{"formula": "trigonal Mg2CaN2", "sg": "#164", "xc": "DFT-r2SCAN", "energy above the convex hull [meV atom⁻¹]": 0.0, "energy of cohesion [eV/atom]": 4.00, "theoretical density [g/cm³]": 2.96}
{"formula": "tetragonal SnSr3S4", "sg": "#139", "xc": "r2SCAN+rVV10", "11 component of the elastic stiffness tensor in Voigt notation [GPa]": 131, "12 component of the elastic stiffness tensor in Voigt notation [GPa]": 18.3, "13 component of the elastic stiffness tensor in Voigt notation [GPa]": 18.4, "33 component of the elastic stiffness tensor in Voigt notation [GPa]": 130, "44 component of the elastic stiffness tensor in Voigt notation [GPa]": 22.2, "66 component of the elastic stiffness tensor in Voigt notation [GPa]": 22.5}
{"formula": "CsYGeSe3", "sg": "P21/m", "xc": "r2SCAN+rVV10", "formation energy from the elements [eV/atom]": -1.45}
{"formula": "monoclinic Zn2Ba3As2P2", "sg": "#12", "xc": "r2SCAN+rVV10", "remark": "metallic, and in good metals electrons carry most of the heat", "B/G": 1.60, "speed of sound (longitudinal) [km/s]": 4.13, "S-wave velocity V_S [km/s]": 2.41, "average speed of sound [km/s]": 2.67, "Debye temperature [K]": 267, "minimum lattice thermal conductivity [W m⁻¹ K⁻¹]": 0.56}
{"formula": "rhombohedral PuLa3Rb4O8", "sg": "#166", "xc": "r2SCAN shifted to the HSE06 gap", "calculated onset energy in excess of the band gap E_g [eV]": 0.17, "direct absorption onset at α = 10 μm⁻¹ [eV]": 5.76, "direct contribution to the absorption coefficient at 589 nm [per μm]": 0.00, "photovoltaic efficiency limit of a 0.5 μm film from direct optical transitions [%]": 11.6}
{"formula": "hexagonal AlGaTa4B2", "sg": "#187", "xc": "DFT-r2SCAN", "N(E_F) [per eV per atom]": 0.21}
{"formula": "monoclinic Ga2InBa2", "sg": "#15", "xc": "DFT-r2SCAN", "bandwidth of hyperbolic dispersion [eV]": 0.00, "mean imaginary part of the interband dielectric function from 800 to 2500 nm": 30}
{"formula": "monoclinic Al2SeSBr2", "sg": "#8", "xc": "r2SCAN+rVV10", "energy above the convex hull [meV atom⁻¹]": 17, "energy of cohesion [eV/atom]": 3.88, "theoretical density [g/cm³]": 3.32}